Ta4As3P5 (P1) by r2SCAN → mean distance from P to its 5 nearest neighbours 2.612 Å